the RPA on parting layers (on PBEsol's orbitals, with r²SCAN+rVV10's spacing and relaxation) gives talc (Mg₃Si₄O₁₀(OH)₂) in P1̄, no. 2 an exfoliation energy by the RPA of 7.1 meV/Å². the RPA on parting layers (on PBEsol's orbitals, with r²SCAN+rVV10's spacing and relaxation) predicts that KNH₂ in P2₁/m, no. 11 has an exfoliation energy by the RPA of 11.5 meV/Å². the RPA on parting layers (on PBEsol's orbitals, with r²SCAN+rVV10's spacing and relaxation) predicts that Ca(SH)Br in P6₃mc, no. 186 has an exfoliation energy by the RPA of 12.0 meV/Å². the RPA on parting layers (on PBEsol's orbitals, with r²SCAN+rVV10's spacing and relaxation) predicts that Na₂Mg(SO₃)₂·2H₂O in P1̄, no. 2 has an exfoliation energy by the RPA of 24.8 meV/Å². the RPA on parting layers (on PBEsol's orbitals, with r²SCAN+rVV10's spacing and relaxation) gives GaTeCl in Pnnm, no. 58 an exfoliation energy by the RPA of 13.1 meV/Å². the RPA on parting layers (on PBEsol's orbitals, with r²SCAN+rVV10's spacing and relaxation) gives PbMgI₄ (lead magnesium iodide) in P2/m, no. 10 an exfoliation energy by the RPA of 8.7 meV/Å². the RPA on parting layers (on PBEsol's orbitals, with r²SCAN+D4's spacing and relaxation) predicts that Bi₂SeS₂ in R3̄m, no. 166 has an exfoliation energy by the RPA of 17.0 meV/Å². the RPA on parting layers (on PBEsol's orbitals, with r²SCAN+D4's spacing and relaxation) predicts that NdBiO₂Br₂ in P4mm, no. 99 has an exfoliation energy by the RPA of 18.4 meV/Å². the RPA on parting layers (on PBEsol's orbitals, with r²SCAN+rVV10's spacing and relaxation) predicts that HfSn2F8 in C2/m has an exfoliation energy by the RPA of 9.0 meV/Å².